{"formula": "TS2 for cleavage of the Y–O bond of the Y₂O₃ model cluster Y(OH)₂(H₂O)-OY(OH)₂(H₂O) by HCl in water", "case": "3 further explicit waters, etchant at 1 mol/L, its parts already together, a path on which the metal first binds the new group; at this point: Y-O breaks", "xc": "ωB97M-V/SMD//B3LYP-D4", "Wiberg bond index of the Y–O bond to the leaving group": 0.07}